Simulation summary

formula & space group & functional & net moment [μB/atom] \\
\hline
CaHf(BO3)2 & R-3 & hybrid DFT (HSE06) & 0.00 \\
CoGe₂ & Cmce, #64 & DFT (r2SCAN) & 0.00 \\
AuInSe2 & R-3m & DFT (r2SCAN) & 0.00 \\
YKTe₂ & R3̄m, #166 & r2SCAN+rVV10 & 0.00 \\